Simulation summary

Within DFT (LDA), Bi$_4$As$_2$Se$_3$ (No. 164) (-2% uniaxial strain along [1-100]) (remark: doubtful: the k-points may have missed a band edge, or a crossing of bands) is found to have a calculated band gap of 0.3 eV. Y$_8$Si$_5$C (No. 82) (+1.2% biaxial strain in the (001) plane) was studied in r²SCAN+SOC, where its calculated band gap equals 0.0 eV. Within r²SCAN+SOC, Cu$_4$CdCaO$_6$ (No. 25) is found to have a calculated band gap of 0.0 eV. GaFrO$_2$ (No. 122) was studied in DFT-HSE06, where its calculated band gap equals 4.5 eV.